Computed values

amorphous InGaZnO4 with 6.9 OH per nm², band of the O-H stretch of hydrogen-bonded OH bonded to In and Zn (one mode per cell) at the reacting site after the step O-H* + O-AlMe2* → (O)2AlMe* + CH4 (earlier: AlMe3 monomer binds at O-H and loses Me as CH4), 1.2 nm² cell
functional: r2SCAN+rVV10
remark: not checked against measurements; one small patch, and a learned potential made the glass; noisy force constants; the product may have lower forms
I_IR per cell (E ⊥ surface): 8.4 km/mol

N vacancy with added H and F near the interface of Al2O3 on GaN(0001), depth 1.5 Å in the GaN, Ga-polar (0001) face against Al2O3, interface 1
functional: HISS
remark: one site in one model; the defect moves or rebonds away from this site; includes a wider rearrangement of the stack; a lower state of another sort isn't counted; its depth differs with its charge; not checked against measurements
binding energy of H and F relative to the free atoms (positive = bound), charge +3 in initial and final configurations: 6.63 eV
binding energy (positive if bound) relative to a free H atom and a free F atom (Fermi level at the VBM of GaN): 6.63 eV

3C-SiC (F-43m) with Pb on 3.12% of the Si sites (1.5×10²¹ cm⁻³), periodic array of neutral dopants, at the undoped r2SCAN lattice, no spin-orbit coupling
functional: LAK on r2SCAN geometries
remark: not checked against measurements
E_V(doped) − E_V(undoped) with the host cores aligned: 0.077 eV
Bloch character retained by the valence band edge: 83 %
proportion of the VBM wavefunction residing on Pb: 5.3 %
doping-induced conduction band edge shift (aligned at the host cores): 0.054 eV
CBM spectral weight: 96 %
Pb character of the CBM: 3.1 %

second intermediate in the aqueous oxidation of the Si-Si bond of SiH2(NH2)-SiH3 (a cluster model of silicon-rich nitride) by HO2⁻, 3 further explicit waters, etchant at 1 mol/L, multistep oxidation; at this point: adduct
functional: B3LYP-D4/C-PCM
Si–Si(leaving group) distance: 2.377 Å
interatomic distance between Si and O in the new bond: 1.867 Å
angle of the new bond relative to the bond to the leaving group: 85 deg